According to r2SCAN, an O atom (bonded to 1 Ga and 2 Zn at 1.83 to 1.98 Å) in a-InGaZnO<sub>4</sub> model prepared by cooling at 3 K/ps (defect-free, quenched sample 8) (remark: such values missed their lab check; a learned potential made the glass) has a ¹⁷O quadrupolar coupling constant C_Q of 5.70 MHz and an EFG tensor asymmetry of 0.23. According to r2SCAN, an O atom (bonded to 1 In and 3 Zn at 1.94 to 2.21 Å) in amorphous In-Ga-Zn oxide (In:Ga:Zn = 1:1:2) (defect-free, quenched sample 2) (remark: such values missed their lab check; a learned potential made the glass; the sign means little, as η is near 1) has a ¹⁷O quadrupolar coupling constant C_Q of -2.63 MHz and an EFG tensor asymmetry of 0.90.